Computed values

crystal & space group & functional & remark & ΔH_mix relative to SnGe3O8 (P2) and SnSi3O8 (P2) [meV atom⁻¹] \\
\hline
ordered Sn0.25Si0.25Ge0.5O2 & P2, #3 & HSE06 & doubtful: it includes the strain energy of another functional's geometry & -7.011 \\